Simulation summary

According to DFT-r2SCAN, N on C's site next to a vacancy of C in 4H-SiC in P63mc (4H polytype, charge -1, on the C site with 4 Si at 1.89 Å and the C site with 4 Si at 1.88 to 1.90 Å) (remark: such values missed their lab check) has a ΔE_B(C 1s) w.r.t. perfect bulk (initial-state approx., 1 atom, 4.7 Å from defect center) of -0.13 eV.